Q: What does rev-vdW-DF2 give for Ti(NH2)Cl(ads) → Ti(NH)Cl(ads) + H(ads) on TiN(100) with mixed N/Ti termination (remark: the barrier may be too low, as DFT didn't follow the whole path)?
A: The breaking N-H bond distance at the TS is 1.42 Å, the imaginary frequency of the transition state (magnitude, rigid slab) is 1223 1/cm, the net adsorbate charge at the transition state from Bader analysis is -0.27 e and the ZPVE correction to the forward barrier height is -0.15 eV.

Task: estimate the rev-vdW-DF2 result for the reaction NH3* + F* → NH2* + HF* on Al-terminated Al3Ti(110).
Answer: breaking N-H bond distance at the TS 1.80 Å, H-F bond length in the transition state (forming bond) 0.98 Å, imaginary frequency of the transition state (magnitude, rigid slab) 178 1/cm, net adsorbate charge at the transition state from Bader analysis -0.89 e and ZPVE correction to the forward barrier height -0.08 eV

Q: What does rev-vdW-DF2 give for the reaction NH* + O* → OH* + N* on Si-terminated Mo5Si3(110)?
A: The breaking N-H bond distance at the TS is 1.34 Å, the H-O bond length in the transition state (forming bond) is 1.21 Å, the imaginary frequency of the transition state (magnitude, rigid slab) is 1326 1/cm, the net adsorbate charge at the transition state from Bader analysis is -2.41 e and the ZPVE correction to the forward barrier height is -0.15 eV.

Task: estimate the rev-vdW-DF2 result for MoO2(NH3)(ad) → MoO2(NH2)(ad) + H(ad) on β-Mo2N(001) (Mo/N-terminated).
Answer: breaking N-H bond distance at the TS 1.36 Å, imaginary frequency of the transition state (magnitude, rigid slab) 1148 1/cm, net adsorbate charge at the transition state from Bader analysis -0.94 e and ZPVE correction to the forward barrier height -0.17 eV